non-crystalline SiO2 with 4.1 surface OH per nm², reaction O-H* + SiH3(NMe2) → O-SiH3* + HNMe2 (first ligand exchange), 1.45 nm² simulation cell
functional: r2SCAN+rVV10
remark: one patch of a glass that a learned potential made
zero-point energy correction to the activation energy from the adsorbed state: -0.02 eV
ZPE contribution to the saddle-point energy relative to the separated reactants: 0.04 eV
zero-point energy correction to the adsorption energy before reaction: 0.06 eV
ZPE(separated products) − ZPE(separated reactants): 0.02 eV

Si(111):H (1 H per top Si), etch step (*Si)3Si(NH2) + H2O(g) → (*Si)2Si(NH2)(OH) + *SiH (H2O breaking the Si-Si back bond), lateral cell size: 1.15 nm²
functional: r2SCAN+rVV10
ZPE correction to the activation energy from the adsorbed state: -0.08 eV
vibrational zero-point correction to the saddle-point energy relative to the infinitely separated reactants: 0.00 eV
ZPE correction to the reactant adsorption energy: 0.08 eV
zero-point energy correction to the reaction energy relative to the separated reactants: 0.04 eV